Computed values

r2SCAN+rVV10 run on uncovered Rh(111) surface, reaction RuO4 → RuO3* + O* (dissociative adsorption), 0.99 nm² slab cell (remark: r2SCAN+rVV10's magnetism here may be an artefact) finished: R(Ru-O) in the transition-state geometry, bond broken = 2.11 Å, lower bound on the imaginary vibrational wavenumber of the transition state = 158 cm⁻¹